rev-vdW-DF2//r2SCAN+rVV10 gives the reaction PhSH → SPh* + H* (by S-H scission; PhSH = benzenethiol) on bare Mo(110) (1.12 nm² cell) (remark: not checked against measurements) a ΔE_rxn (separated reactants → adsorbed products) of -5.12 eV.
optB88-vdW//r2SCAN+rVV10 gives the reaction O-H* + HfCl4 → O-HfCl3* + HCl at a full inhibitor layer of 3-hexyne (bound by hexyne + H* → C6H11*; 2.7 per nm²) on amorphous TiO2 with 4.1 OH per nm² (1.46 nm² cell) (remark: not checked against measurements; one patch of a glass that a learned potential made) a ΔE_rxn (separated reactants → adsorbed products) of -1.11 eV.
HSE06 (relaxed in HSE06) gives one added water molecule (whole or as two hydroxyls) in amorphous In-Zn oxide (In:Zn = 1:2) (Fermi level at the conduction band minimum, against water vapour) (remark: a learned potential made the glass; not checked against measurements, and a related check on crystals missed; without dispersion) a standard deviation over sites beside voids of the formation energy (charge 0, as two hydroxyls) of 0.35 eV and a standard deviation over sites beside voids of the formation energy (charge 0, as a whole molecule) of 0.28 eV.
LAK on r2SCAN geometries predicts that an O atom (neighbours Ga at 1.83 Å (which has 3 O), Zn at 1.93 Å (4 O), Ga at 1.95 Å (6 O); 2.91 Å from the defect) at an O vacancy holding one H (charge 0; as H on metal; the missing O was bonded to 3 Ga; nearest metals Ga at 1.9 Å, Ga at 1.9 Å, Ga at 2.0 Å, Ga at 3.6 Å and Zn at 3.7 Å) in amorphous Ga-Zn oxide (Ga:Zn = 5:1) (remark: a learned potential made the glass; this form is never the stable one in HSE06) has a Ns↑ − Ns↓ in the atom's PAW sphere of 0.012 electrons and a p contribution to the atom's net spin in its projector augmented-wave (PAW) sphere of 0.128 electrons.
r2SCAN-D4//ωB97X-D3(BJ) gives the gas-phase dissociative ionization e⁻ + SnEtCl → SnEt⁺ + Cl + 2 e⁻ (remark: not checked against measurements) an Eth (thermochemical, 0 K) of 10.81 eV.
r2SCAN+rVV10 gives one Na atom on free-standing graphene with a six-atom hole (one ring) whose 6 rim atoms each carry one F (where it lands) a q_Bader(Na) of 0.92 e, a μ_Na (Hirshfeld) of 0.00 μ_B, a total magnetic moment of 0 μ_B and a r_min(Na–F) of 2.06 Å.
HSE06//r2SCAN+rVV10 predicts that the reaction HF(g) → HF(surface, split or whole) on rearranged model of OH-containing a-Al2O3 with HF adsorbed at an areal density of 5.4 nm⁻² (1.11 nm^2 surface supercell) (remark: not checked against measurements; a rebuilt layer, which a real surface needn't reach; one patch of a glass that a learned potential made) has a coverage-averaged reaction energy, 0 → this coverage of -1.20 eV and an average reaction energy from 3.6 per nm² to this coverage of -0.99 eV.
scalar-relativistic Hartree-Fock predicts that a neutral N atom interacting with a neutral Zn atom in vacuum (lowest electronic state found, relative to the separated-atom limit) (remark: not checked against measurements) has an interaction energy at a separation of 0.4 Å of 843.8 eV, an interaction energy at a separation of 0.45 Å of 589.4 eV, an interaction energy at a separation of 0.5 Å of 418.9 eV, an interaction energy at a separation of 0.6 Å of 225.2 eV, an interaction energy at a separation of 0.7 Å of 130.7 eV and an interaction energy at a separation of 0.8 Å of 79.97 eV.